Ba3Sr (C2/m), (100) surface, 9.2 Å film; r2SCAN; surface energy: 0.32 J/m2
tetragonal Ir<sub>4</sub>CaSi<sub>2</sub>(001) surface (P4<sub>2</sub>/mnm), 3.8 Å thick film; HSE06 (remark: doubtful: it includes the strain energy of another functional's geometry); surface energy: 2.17 J/m2
orthorhombic Ga<sub>2</sub>InN<sub>2</sub>As(010) surface (Imm2), 7.3 Å thick film; vdW-DF-cx; surface energy: 0.92 J/m2
tetragonal AgRhTi<sub>4</sub>(110) surface (P4/mmm), 8.5 Å thick film; SevenNet-0 (machine-learned potential); surface energy: 1.61 J/m2
tetragonal GaZn<sub>2</sub>Au(110) surface (P4/mmm), 12.3 Å thick film; PET-MAD-S 1.6 (machine-learned potential); surface energy: 0.47 J/m2
tetragonal ZnAcAsO(100) surface (P4/nmm), 8.3 Å thick film; r2SCAN; surface energy: 0.87 J/m2
hexagonal Ag<sub>2</sub>LaMg(11-20) surface (P6<sub>3</sub>/mmc), 9.6 Å thick film; PBEsol; surface energy: 0.96 J/m2
Mg2LaPt (Cmcm), (010) surface, 5.2 Å film; mBEEF (remark: doubtful: it includes the strain energy of another functional's geometry); surface energy: 0.79 J/m2